Computed values

KPrS$_{2}$ (R$\bar{3}$m, rhombohedral) | DFT-PBEsol | lattice parameter along the a axis 4.124 Å | length of lattice vector c 21.73 Å | mass density 3.799 g/cm³ | average nearest-neighbor distance 2.906 Å [expt.: a = 4.185, c = 21.75 Å (α-NaFeO2 type, X-ray diffraction)]
V5Ru3 (P4/mmm) | PET-OMAD-S (machine-learned potential) | volume per atom 13.0 A^3/atom
Ti$_{4}$PbC$_{2}$Se (P$\bar{6}$m2, hexagonal) | PET-OMat-S (machine-learned potential) | stiffness matrix element C44 88.71 GPa | VRH Poisson's ratio 0.219 | isotropic aggregate V$_{P}$ 6.008 km/s | transverse elastic wave velocity in the polycrystal 3.603 km/s | Θ$_{D}$ (elastic) 484.7 K
Sc3IrZn2 (I4/mmm), -1% biaxial strain in the (001) plane | BEEF-vdW | D(E) averaged from about 0.4 eV below to about 0.4 eV above E$_{F}$ 0.619 states/eV per atom
C$_{20}$H$_{24}$N$_{4}$O$_{10}$ (P$\bar{1}$, triclinic), at 1.5 GPa | mTASK | calculated min. direct gap 2.239 eV
HgIrF$_{6}$ (R$\bar{3}$, rhombohedral) | DFT-PBEsol | E$_{form}$ -1.43 eV/atom
C2Cl3N (P21/c), at 1.5 GPa | r2SCAN+D3(BJ) | volume per atom 18.5 A^3/atom
Cs2SiF6 (Fm-3m), on the lattice of Cs2GeF6 | DFT (r2SCAN) | calculated min. direct gap 7.922 eV
BeHgZnCdS$_{4}$ (Cm, monoclinic) | hybrid DFT (HSE06) | m$_{e}$* 0.19 mₑ
MnAlSn (P4/nmm, tetragonal) | DFT (r2SCAN) | D(E) averaged from about 0.2 eV below to about 0.2 eV above E$_{F}$ 0.429 states/eV per atom | spin polarisation of the electronic states near the Fermi level 15.39 % | maximum local spin moment 2.657 μB
BaRh$_{3}$Zn$_{2}$ (P6/mmm, hexagonal) | PET-OMat-S (machine-learned potential) | lowest optical-branch frequency at the BZ center (negative for an imaginary mode) 39.03 cm^-1
W$_{2}$SSe$_{2}$Te (P3m1, trigonal) | DFT (LDA) | calculated min. direct gap 0.907 eV
Mg$_{3}$Cd$_{2}$S$_{2}$Te$_{3}$ (Cm, monoclinic) | DFT (r2SCAN) | calculated band gap E$_{g}$ 1.73 eV
La2CuIrAs2O2 (P-4m2), -1.5% biaxial strain in the (001) plane | MACE-MPA-0 (machine-learned potential) | volume per atom 17.9 A^3/atom
BaGa$_{2}$B$_{2}$O$_{7}$ (Cmcm, orthorhombic), -4.5% (001) biaxial strain | DFT (r2SCAN) | total energy per atom referenced to zero strain 38.01 meV/atom | mean biaxial stress (tension positive) -11.04 GPa
SiTe (Cmc2$_{1}$, orthorhombic), uniaxial strain ε = +1.5% along [001] | hybrid DFT (HSE06) | calculated band gap E$_{g}$ 0.77 eV [expt.: unstrained SiTe (amorphous): optical gap = 1.24 eV (mobility edge to mobility edge transition, pump-probe reflectivity)]
CoNiSe$_{3}$ (R$\bar{3}$, rhombohedral) | optB88-vdW | D(E) averaged from about 0.2 eV below to about 0.2 eV above E$_{F}$ 0.824 states/eV per atom
In$_{6}$P$_{3}$AsSb$_{2}$ (P3m1, trigonal), uniaxial strain ε = -1% along [0001] | DFT (r2SCAN) | volume per atom 29.1 A^3/atom
VHfS$_{4}$ (I$\bar{4}$, tetragonal), AFM stacking of FM (110) layers | hybrid DFT (HSE06) | maximum local spin moment 1.021 μB
PtN$_{2}$O$_{2}$ (R$\bar{3}$m, rhombohedral) | RPA@r2SCAN | E$_{form}$ -0.29 eV/atom
Ag$_{3}$TaSSe$_{3}$ (R3m, rhombohedral) | DFT-PBEsol | volume per atom 27.9 A^3/atom
AuCuBi$_{2}$O$_{2}$S$_{2}$ (P$\bar{4}$m2, tetragonal), lattice fixed to that of AgCuBi$_{2}$O$_{2}$S$_{2}$ | G0W0+BSE | median energy of optical excitations 4.018 eV
MgCdY$_{6}$In$_{4}$ (P4/mmm, tetragonal) | HSE12 | D(E) averaged from about 0.4 eV below to about 0.4 eV above E$_{F}$ 0.425 states/eV per atom
Ba$_{4}$Sn$_{2}$Sb$_{5}$ (P2/m, monoclinic), lattice fixed to that of Ba$_{4}$Sn$_{2}$Bi$_{5}$ | DFT-PBEsol | D(E) averaged from about 0.4 eV below to about 0.4 eV above E$_{F}$ 0.475 states/eV per atom
MgVCo$_{4}$Ga$_{2}$ (P4/mmm, tetragonal) | DFT (r2SCAN) | magnetization M 0.18 Bohr magnetons per atom
Pt$_{5}$SnP (P4/mmm, tetragonal) | WC | D(E) averaged from about 0.2 eV below to about 0.2 eV above E$_{F}$ 0.364 states/eV per atom
Ti$_{6}$W$_{5}$Ru (Immm, orthorhombic) | MGGAC | D(E) averaged from about 0.4 eV below to about 0.4 eV above E$_{F}$ 1.233 states/eV per atom
CaMgOS (P63mc) | DFT-PBEsol | mass density 2.616 g/cm³ | average nearest-neighbor distance 2.138 Å | lattice parameter along the a axis 3.759 Å | length of lattice vector c 11.67 Å | mean first-shell distance ⟨R⟩ for the Mg site 1.906 Å
layered perovskite Ca$_{3}$Ti$_{2}$O$_{7}$, +0.75% (001) biaxial strain | rigid-ion Morse (force field) | volume per atom 12.1 A^3/atom
Ru4NiCu3Al8 (Amm2), +1% biaxial strain in the (010) plane | DFT (r2SCAN) | lattice parameter along the a axis 3.032 Å | b 5.797 Å | length of lattice vector c 23.91 Å | mass density 6.869 g/cm³ | average nearest-neighbor distance 2.547 Å | minimum first-shell distance around Ru 2.522 Å
RbCrSe2 (R-3m), spins 90° spiral | PBEsol+U | maximum local spin moment 3.135 μB | relative energy (ferromagnetic start = 0) 90.51 meV per Cr atom
WTa$_{2}$S$_{2}$Se$_{2}$Te$_{2}$ (P3m1, trigonal) | rVV10 | volume per atom 23.4 A^3/atom